formula & symmetry & theory & volume [Å^3/atom] \\
\hline
NiRh2 & Immm & r2SCAN meta-GGA & 12.8 \\